- Ru6Al5Si in Cmmm: r2SCAN ε<sub>1</sub> at 633 nm -1.8, imaginary permittivity ε″ at 633 nm 2.9